First-principles data

Crystal  Case  Theory  Remark  Isotropic static electronic polarizability [Å3]
gaseous RuHF3  name: trifluorohydridoruthenium  ωB97M-V without VV10//ωB97X-D3(BJ)  not checked against measurements; a ground state's spin is unsure  5.56
gaseous As(OH)3  name: trihydroxyarsine  ωB97M-V without VV10//ωB97X-D3(BJ)  not checked against measurements  6.50
gaseous AlMe2(NMe3)  name: dimethyl(trimethylamine)aluminium  ωB97M-V without VV10//ωB97X-D3(BJ)  not checked against measurements  18.2
gaseous Cu(NMe2)2  name: bis(dimethylamido)copper  ωB97M-V without VV10//ωB97X-D3(BJ)  not checked against measurements  27.0
gaseous ZrCpBr3  name: tribromo(cyclopentadienyl)zirconium  ωB97M-V without VV10//ωB97X-D3(BJ)  not checked against measurements  23.1
gaseous Re(OH)2  name: dihydroxorhenium  ωB97M-V without VV10//ωB97X-D3(BJ)  not checked against measurements; a ground state's spin is unsure  8.49
gaseous Y(SiH3)3  name: tris(silyl)yttrium  ωB97M-V without VV10//ωB97X-D3(BJ)  not checked against measurements  23.1
gaseous InHBr  name: bromohydridoindium  ωB97M-V without VV10//ωB97X-D3(BJ)  not checked against measurements  10.1
gaseous Rh(PH3)  name: (phosphine)rhodium  ωB97M-V without VV10//ωB97X-D3(BJ)  not checked against measurements  10.2
gaseous SiH2Et  name: ethyldihydridosilicon  ωB97M-V without VV10//ωB97X-D3(BJ)  not checked against measurements  8.85
gaseous Nb(NtBu)Br2  name: dibromo(tert-butylimido)niobium  ωB97M-V without VV10//ωB97X-D3(BJ)  not checked against measurements  22.0
gaseous SiH(OH)2  name: hydridodihydroxosilicon  ωB97M-V without VV10//ωB97X-D3(BJ)  not checked against measurements  6.00
gaseous La(NH2)3  name: triamidolanthanum  ωB97M-V without VV10//ωB97X-D3(BJ)  not checked against measurements  11.9
gaseous MoOBr  name: bromooxomolybdenum  ωB97M-V without VV10//ωB97X-D3(BJ)  not checked against measurements  10.4
gaseous TaCl2  name: tantalum dichloride  ωB97M-V without VV10//ωB97X-D3(BJ)  not checked against measurements; a ground state's spin is unsure  11.2
gaseous Ga(CF3)2  name: bis(trifluoromethyl)gallium  ωB97M-V without VV10//ωB97X-D3(BJ)  not checked against measurements  9.64